DFT results

P21/c-phase ZrO2 doped with germanium (3.12% of cations) and containing uncompensated oxygen vacancies (1.56% of oxygen sites), no applied stress, one SQS realization with cell contents Zr31GeO63 | r2SCAN+rVV10 (remark: not checked against measurements) | minimum pseudocubic lattice parameter 5.124 angstrom | second-longest pseudocubic lattice parameter 5.238 angstrom | longest edge of the pseudocubic cell 5.298 angstrom
polar orthorhombic (Pca21) Hf0.5Zr0.5O2 with La on 6.25% of the cation sites and compensating vacancies on 1.56% of the O sites, clamped to the polar phase's (001) plane at -1% biaxial strain, in its own lowest orientation, one quasi-random Hf15Zr15La2O63 cell | r²SCAN (remark: not checked against measurements) | minimum pseudocubic lattice parameter 5.027 angstrom | second-longest pseudocubic lattice parameter 5.157 angstrom | longest edge of the pseudocubic cell 5.245 angstrom
Ni-doped antipolar orthorhombic Pbca Hf0.5Zr0.5O2 with 6.25% Ni on the cation sites and 3.12% charge-compensating O vacancies on the O sites, no applied stress, one SQS realization with cell contents Hf15Zr15Ni2O62 | GGA-PBEsol (remark: not checked against measurements) | minimum pseudocubic lattice parameter 4.997 angstrom | second-longest pseudocubic lattice parameter 5.073 angstrom | longest edge of the pseudocubic cell 5.212 angstrom
gadolinium- and niobium-codoped HfO2, space group Pbcn (No. 60), cation-site fractions 3.12% Gd and 3.12% Nb, no applied stress, one SQS realization with cell contents Hf30GdNbO64 | LDA (remark: not checked against measurements) | minimum pseudocubic lattice parameter 4.899 angstrom | second-longest pseudocubic lattice parameter 5.147 angstrom | longest edge of the pseudocubic cell 5.636 angstrom
oxygen-deficient ferroelectric o-phase HfO2 (Pca2_1), uncompensated, O-site vacancy fraction 1.56%, sharing the in-plane lattice of the polar phase's (111) film at 0% biaxial strain, in the orientation where its own energy is lowest, Hf32O63 computational cell | LDA (remark: not checked against measurements) | minimum pseudocubic lattice parameter 4.976 angstrom | second-longest pseudocubic lattice parameter 4.988 angstrom | longest edge of the pseudocubic cell 5.179 angstrom
silicon-doped ZrO2, monoclinic P21/c polymorph, 6.25% cation-site doping, epitaxially strained to the (001) plane of the polar phase at +1% biaxial strain, in its own lowest-energy orientation, single Zr30Si2O64 SQS | r2SCAN+rVV10 (remark: not checked against measurements) | minimum pseudocubic lattice parameter 5.099 angstrom | second-longest pseudocubic lattice parameter 5.192 angstrom | longest edge of the pseudocubic cell 5.359 angstrom
antipolar orthorhombic (Pbca) Hf0.5Zr0.5O2 with La on 6.25% of the cation sites, Sc on 6.25% of the cation sites and compensating vacancies on 3.12% of the O sites, stress-free, one quasi-random Hf14Zr14La2Sc2O62 cell | r2SCAN+rVV10 (remark: not checked against measurements) | minimum pseudocubic lattice parameter 5.029 angstrom | second-longest pseudocubic lattice parameter 5.117 angstrom | longest edge of the pseudocubic cell 5.259 angstrom
tetragonal (P42/nmc) HfO2 with Cr on 6.25% of the cation sites and compensating vacancies on 1.56% of the O sites, stress-free, one quasi-random Hf30Cr2O63 cell | HSE06 (remark: not checked against measurements; the tetragonal cell is distorted, and is tetragonal only on average) | minimum pseudocubic lattice parameter 5.063 angstrom | second-longest pseudocubic lattice parameter 5.080 angstrom | longest edge of the pseudocubic cell 5.229 angstrom
Zr-doped monoclinic (P21/c) HfO2 with 25% of the cation sites substituted, the dopants filling adjacent cation planes in turn, normal to the polar phase's c axis, Hf24Zr8O64 supercell, zero stress | LDA | minimum pseudocubic lattice parameter 5.057 angstrom | second-longest pseudocubic lattice parameter 5.152 angstrom | longest edge of the pseudocubic cell 5.221 angstrom
Ca-doped polar orthorhombic Hf0.5Zr0.5O2 (Pca2₁) with Ca on 3.12% of cation sites and charge-compensating vacancies on 1.56% of O sites, epitaxially strained to the (111) plane of the polar phase at -3% biaxial strain, in its own lowest-energy orientation, single Zr16Hf15CaO63 SQS | LDA (remark: not checked against measurements) | minimum pseudocubic lattice parameter 4.968 angstrom | second-longest pseudocubic lattice parameter 4.987 angstrom | longest edge of the pseudocubic cell 5.132 angstrom
tetragonal P42/nmc phase of ZrO2 with Gd (6.25% of cation sites) and Ce (3.12% of cation sites), charge-balanced by vacancies on 1.56% of the O sublattice, no applied stress, one SQS realization with cell contents Zr29Gd2CeO63 | LDA (remark: not checked against measurements) | minimum pseudocubic lattice parameter 5.065 angstrom | second-longest pseudocubic lattice parameter 5.076 angstrom | longest edge of the pseudocubic cell 5.105 angstrom
polar orthorhombic (Pca21) Hf0.5Zr0.5O2, clamped to the polar phase's (001) plane at -3% biaxial strain, in its own lowest orientation, one quasi-random Hf16Zr16O64 cell | LDA (remark: not checked against measurements) | minimum pseudocubic lattice parameter 4.847 angstrom | second-longest pseudocubic lattice parameter 5.042 angstrom | longest edge of the pseudocubic cell 5.255 angstrom
tetragonal (P42/nmc) HfO2:Mg with Mg at a cation-site fraction of 3.12% and compensating V_O at an O-site fraction of 1.56%, epitaxially strained to the (001) plane of the polar phase at 0% biaxial strain, in its own lowest-energy orientation, single Hf31MgO63 SQS | r2SCAN+rVV10 (remark: not checked against measurements; the tetragonal cell is distorted, and is tetragonal only on average; the atoms moved further after the cell was relaxed, which leaves some stress) | minimum pseudocubic lattice parameter 5.015 angstrom | second-longest pseudocubic lattice parameter 5.067 angstrom | longest edge of the pseudocubic cell 5.223 angstrom
La/Nb co-substituted HfO2 (monoclinic, P21/c) with cation fractions of 6.25% and 6.25%, respectively, no applied stress, one SQS realization with cell contents Hf28La2Nb2O64 | r²SCAN (remark: not checked against measurements) | minimum pseudocubic lattice parameter 5.150 angstrom | second-longest pseudocubic lattice parameter 5.209 angstrom | longest edge of the pseudocubic cell 5.333 angstrom
Sn-doped t-Hf0.5Zr0.5O2 (P42/nmc) with 6.25% cation substitution and 3.12% of O sites vacant, the vacancies left uncompensated, no applied stress, one SQS realization with cell contents Hf15Zr15Sn2O62 | HSE06 (remark: not checked against measurements; the tetragonal cell is distorted, and is tetragonal only on average) | minimum pseudocubic lattice parameter 5.080 angstrom | second-longest pseudocubic lattice parameter 5.092 angstrom | longest edge of the pseudocubic cell 5.215 angstrom
Al-doped antipolar orthorhombic Pbca HfO2 with 6.25% Al on the cation sites and 1.56% charge-compensating O vacancies on the O sites, epitaxially strained to the (001) plane of the polar phase at +2% biaxial strain, in its own lowest-energy orientation, single Hf30Al2O63 SQS | r2SCAN+rVV10 (remark: not checked against measurements) | minimum pseudocubic lattice parameter 4.900 angstrom | second-longest pseudocubic lattice parameter 5.098 angstrom | longest edge of the pseudocubic cell 5.327 angstrom
monoclinic (P21/c) HfO2 with N on 3.12% of the anion sites and F on 3.12% of the anion sites, Hf32O60N2F2 supercell, zero stress | r2SCAN+rVV10 (remark: not checked against measurements) | minimum pseudocubic lattice parameter 5.108 angstrom | second-longest pseudocubic lattice parameter 5.178 angstrom | longest edge of the pseudocubic cell 5.277 angstrom
antipolar Pbca phase of HfO2 with 12.5% of the cations replaced by Al, another 6.25% by Ge and 3.12% of the O atoms removed for charge compensation, no applied stress, one SQS realization with cell contents Hf26Al4Ge2O62 | LDA (remark: not checked against measurements) | minimum pseudocubic lattice parameter 4.945 angstrom | second-longest pseudocubic lattice parameter 4.982 angstrom | longest edge of the pseudocubic cell 5.086 angstrom
tetragonal (P42/nmc) HfO2, clamped to the polar phase's (001) plane at -2% biaxial strain, in its own lowest orientation | GGA-PBEsol (remark: not checked against measurements) | minimum pseudocubic lattice parameter 4.917 angstrom | second-longest pseudocubic lattice parameter 5.124 angstrom | longest edge of the pseudocubic cell 5.188 angstrom
nonpolar Pbcn phase of HfO2 with 6.25% of the cations replaced by La, 6.25% by Al and 3.12% of the O atoms removed for charge neutrality, no applied stress, one SQS realization with cell contents Hf28La2Al2O62 | r²SCAN (remark: not checked against measurements) | minimum pseudocubic lattice parameter 4.939 angstrom | second-longest pseudocubic lattice parameter 5.229 angstrom | longest edge of the pseudocubic cell 5.683 angstrom
tetragonal (P42/nmc) HfO2 with Be on 3.12% of the cation sites and compensating vacancies on 1.56% of the O sites, clamped to the polar phase's (111) plane at +2% biaxial strain, in its own lowest orientation, one quasi-random Hf31BeO63 cell | r²SCAN (remark: not checked against measurements; the tetragonal cell is distorted, and is tetragonal only on average) | minimum pseudocubic lattice parameter 5.066 angstrom | second-longest pseudocubic lattice parameter 5.120 angstrom | longest edge of the pseudocubic cell 5.200 angstrom
tetragonal (P42/nmc) Hf0.5Zr0.5O2:La with La at a cation-site fraction of 12.5% and compensating V_O at an O-site fraction of 3.12%, epitaxially strained to the (111) plane of the polar phase at 0% biaxial strain, in its own lowest-energy orientation, single Hf14Zr14La4O62 SQS | LDA (remark: not checked against measurements; the tetragonal cell is distorted, and is tetragonal only on average) | minimum pseudocubic lattice parameter 5.102 angstrom | second-longest pseudocubic lattice parameter 5.127 angstrom | longest edge of the pseudocubic cell 5.128 angstrom
antipolar Pbca phase of Hf0.5Zr0.5O2 with 12.5% of the cations replaced by Al, another 6.25% by Ge and 3.12% of the O atoms removed for charge compensation, no applied stress, one SQS realization with cell contents Hf13Zr13Al4Ge2O62 | r2SCAN+rVV10 (remark: not checked against measurements) | minimum pseudocubic lattice parameter 4.978 angstrom | second-longest pseudocubic lattice parameter 5.034 angstrom | longest edge of the pseudocubic cell 5.152 angstrom
(Y, F)-codoped HfO2 in the antipolar Pbca structure (12.5% cation and 6.25% anion substitution, respectively), no applied stress, one SQS realization with cell contents Hf28Y4O60F4 | LDA (remark: not checked against measurements) | minimum pseudocubic lattice parameter 5.002 angstrom | second-longest pseudocubic lattice parameter 5.057 angstrom | longest edge of the pseudocubic cell 5.201 angstrom